Calculated properties

| compound | symmetry | theory | result |
|---|---|---|---|
| LiYS2 (lithium yttrium sulfide) | P-3m1, trigonal | DFT-r2SCAN | volume 20.7 Å³ per atom |
| intermetallic SrMgAl2 | R3m, rhombohedral | optPBE-vdW | theoretical band gap 0.00 eV |